First-principles data

Crystal & System & Theory & Remark & Shortest adsorbate-surface Ru-Ru bond length [Å] & Shortest C-Ru distance (adsorbate C, surface Ru) [Å] & d_max(C-C) within the adsorbate [Å] & Longest intra-adsorbate Ru-C bond length [Å] \\
\hline
Ru(cyclo[CH2CHCHCHCHCH])(PhEt) adsorbed on Ru(10-15) & PhEt: ethylbenzene & rev-vdW-DF2 & some starts fell apart, so it may be short-lived & 2.53 & 2.13 & 1.53 & 2.45 \\